DFT results

When ZrSnS4 (space group C2/m) is calculated with MACE-MPA-0 (machine-learned potential) (remark: doubtful: it includes the strain energy of another functional's geometry), the formation energy from the elements is -0.90 eV per atom.